DFT results

With r²SCAN, we obtain for AuSn3 [I-42m, tetragonal] a dNN(Au–Sn) of 2.82 Å.
Calculations on Cu5Se2S2 [Cm, monoclinic] with r²SCAN yield a dNN(Cu–S) of 2.20 Å and a dNN(Cu–Se) of 2.38 Å.
Calculations on TiNb4Sn [Cmmm] with r²SCAN yield a first-neighbor distance r(Nb–Nb) of 2.85 Å, a dNN(Ti–Nb) of 2.87 Å and a dNN(Ti–Sn) of 2.88 Å.
With r²SCAN, we obtain for PtSiAs [Pbca, orthorhombic] a dNN(Pt–Si) of 2.38 Å and a dNN(Si–As) of 2.39 Å.
Calculations on HoMn6Sn6 [P6/mmm, hexagonal] with r²SCAN yield a dNN(Mn–Sn) of 2.77 Å and a dNN(Ho–Sn) of 3.07 Å.
Calculations on MgHf4Te8 [R-3m, rhombohedral] with r²SCAN+rVV10 yield a dNN(Hf–Te) of 2.87 Å and a dNN(Mg–Te) of 2.90 Å.
With r²SCAN, we obtain for CuGaZrSe3 [Cmcm, orthorhombic] a dNN(Cu–Se) of 2.40 Å, a dNN(Zr–Se) of 2.72 Å and a dNN(Ga–Se) of 3.09 Å.
With r²SCAN+rVV10, we obtain for Ba4BiTe2Cl [I4/mmm, tetragonal] a dNN(Ba–Bi) of 3.46 Å, a dNN(Ba–Cl) of 3.48 Å and a dNN(Ba–Te) of 3.48 Å.
Calculations on ordered Hf0.2Ti0.8Fe [P4/mmm, tetragonal] with r²SCAN yield a dNN(Ti–Fe) of 2.55 Å and a dNN(Hf–Fe) of 2.66 Å.
Calculations on Y3Cu2Zn4 [C2/m, monoclinic] with r²SCAN yield a dNN(Cu–Zn) of 2.50 Å, a dNN(Y–Zn) of 3.00 Å and a dNN(Y–Cu) of 3.02 Å.
With r²SCAN, we obtain for Mn2NiZnN [P4/mmm, tetragonal] a dNN(Ni–N) of 1.91 Å, a dNN(Mn–N) of 1.95 Å and a dNN(Mn–Zn) of 2.73 Å.
With r²SCAN+rVV10, we obtain for BiCuSnSe3 [P2_1/m, monoclinic] a dNN(Cu–Se) of 2.50 Å, a dNN(Bi–Se) of 2.87 Å and a dNN(Sn–Se) of 2.99 Å.
With r²SCAN+rVV10, we obtain for C4H6N4O8 [P-1, triclinic] a dNN(C–H) of 1.09 Å, a dNN(O–N) of 1.21 Å and a first-neighbor distance r(C–C) of 1.51 Å.
Calculations on Pt12AlSn3 [P4/mmm, tetragonal] with r²SCAN yield a dNN(Pt–Al) of 2.74 Å, a first-neighbor distance r(Pt–Pt) of 2.74 Å and a dNN(Pt–Sn) of 2.82 Å.
With r²SCAN, we obtain for ordered RhIn0.8Ga0.2 [P4/mmm, tetragonal] a dNN(Rh–Ga) of 2.62 Å and a dNN(Rh–In) of 2.75 Å.
With r²SCAN, we obtain for AuIrS2 [P6_3/mmc, hexagonal] a dNN(Au–S) of 2.30 Å and a dNN(Ir–S) of 2.37 Å.
Calculations on BaCa2Au [Cmcm, orthorhombic] with r²SCAN yield a dNN(Ca–Au) of 3.10 Å and a dNN(Ba–Au) of 3.38 Å.
With r²SCAN, we obtain for Ta3Fe3N [Fd-3m, cubic] a dNN(Ta–N) of 2.15 Å and a first-neighbor distance r(Fe–Fe) of 2.45 Å.
Calculations on La2Ag3Ga [Imm2] with r²SCAN yield a dNN(Ag–Ga) of 2.57 Å, a first-neighbor distance r(Ag–Ag) of 2.70 Å and a dNN(La–Ag) of 3.26 Å.
With r²SCAN, we obtain for Au2In3Sn [R3m] a dNN(Au–In) of 2.83 Å and a dNN(Au–Sn) of 2.86 Å.
With r²SCAN, we obtain for NpHS [P-6m2] a dNN(Np–H) of 2.24 Å and a dNN(Np–S) of 2.95 Å.
With r²SCAN, we obtain for CrB-type ZrAl a first-neighbor distance r(Al–Al) of 2.64 Å and a dNN(Zr–Al) of 2.89 Å.
Calculations on NiRh3Zn2 [Cmmm, orthorhombic] with r²SCAN yield a dNN(Ni–Rh) of 2.54 Å and a dNN(Rh–Zn) of 2.56 Å.
With r²SCAN+rVV10, we obtain for C10H12AgN7O3 [P-1, triclinic] a dNN(N–H) of 1.01 Å, a dNN(C–H) of 1.08 Å, a dNN(O–N) of 1.24 Å, a dNN(C–N) of 1.33 Å and a dNN(Ag–N) of 2.16 Å.